1. ZnCrAlS4 (Imma), neutral vacancy on the S sublattice (next to 1 Al, 2 Cr and 1 Zn), 28-atom cell: r2SCAN+rVV10 net spin moment of the cell 12 μB, largest spin moment on one atom 2.936 μB
2. perovskite CrMn2SbO6, neutral vacancy on the O sublattice (site 2 of 3), 40-atom cell: PBEsol (remark: not the ground state) net spin moment of the cell 52 μB, largest spin moment on one atom 4.199 μB
3. ε-indium(II) selenide (P-6m2), Fe incorporated on the Se sublattice (site 1 of 2), 6.25% Fe: r2SCAN+rVV10 net spin moment of the cell 4 μB, largest spin moment on one atom 3.403 μB
4. β-gallium monoselenide, Bi incorporated on the Se sublattice, 1 in 16: optB86b-vdW (remark: doubtful) net spin moment of the cell 0.374 μB, largest spin moment on one atom 0.131 μB
5. Cs4KCuO2Se (P4/mmm), I incorporated on the Se sublattice, 1 in 4: LDA (remark: doubtful) net spin moment of the cell 0.000 μB, largest spin moment on one atom 0.000 μB
6. Sc6Ru5Fe (C2/m), Ni incorporated on the Ru sublattice (site 1 of 3), 1 in 10: r2SCAN (remark: doubtful: the cells may be in different spin or electronic states, so their differences needn't come from the stated change) net spin moment of the cell 4.906 μB
7. beta-Ge3N4 (P63/m), Ni substituting for Ge, 4.17% Ni: r2SCAN+rVV10 net spin moment of the cell 4 μB, largest spin moment on one atom 1.851 μB
8. Li8N2Te (I4_1md), P incorporated on the Te sublattice, 1 in 4: DD-r2SCANH (remark: doubtful) net spin moment of the cell 0.500 μB, largest spin moment on one atom 0.080 μB
9. Ba2BiNbO6 (I4/m), neutral Nb antisite on the Bi site, 40-atom cell: r2SCAN+SOC net spin moment of the cell 1.961 μB, largest spin moment on one atom 0.994 μB, largest orbital moment on one atom, in size 0.162 μB
10. Si2CN4 (Aea2), Ir incorporated on the Si sublattice, 12.5% Ir: LAK net spin moment of the cell 1 μB, largest spin moment on one atom 0.555 μB
11. LiLa2RuO6 (C2/m), Mn incorporated on the Ru sublattice, 1 in 4: optB88-vdW (remark: not the ground state) net spin moment of the cell 11 μB, largest spin moment on one atom 2.524 μB
12. BaLa2FeS5 (I4/mcm), neutral vacancy on the La sublattice, 36-atom cell: vdW-DF2 net spin moment of the cell 19 μB, largest spin moment on one atom 3.323 μB
13. NiC4N6 (P42/mnm), B substituting for C, 1 in 16: PBEsol net spin moment of the cell 9 μB, largest spin moment on one atom 1.651 μB
14. ordered AlAs0.875Sb0.125 (Cm), neutral Al antisite on the As site (site 4 of 7), 32-atom cell: PBEsol (remark: doubtful: the moment doesn't fit the electron count, so bands are partly filled on this k-mesh) net spin moment of the cell 1 μB, largest spin moment on one atom 0.155 μB
15. cubic barium silicide, Cr incorporated on the Si sublattice, 1 in 16: PBEsol (remark: doubtful) net spin moment of the cell 4 μB
16. orthorhombic perovskite strontium hafnium oxide (Pnma), Mn incorporated on the Hf sublattice, 1 in 8: r2SCAN net spin moment of the cell 3 μB, largest spin moment on one atom 2.671 μB